Calculated properties

Crystal; System; Theory; Remark; Shortest Al_ads–Al_surf distance [angstrom]; Shortest Al–Ti bond length between adsorbate and surface [angstrom]; Shortest N–Al bond length between adsorbate and surface [angstrom]; Al-C bond length of the adsorbed species [angstrom]; Al-N bond length of the adsorbed species [angstrom]; Maximum C-N bond length within the adsorbate [angstrom]
Al(N(CH3)2)(CH3) adsorbed on Al-terminated Al3Ti(110) precovered with 8.6 C per nm²; 1.4 nm² cell; rev-vdW-DF2; "the surface itself rearranges; the layer rearranges into a lower form than its reference; the layer has a lower arrangement that the search missed; may include a further rebuilding of the surface"; 2.66; 3.21; 1.94; 1.99; 1.99; 1.48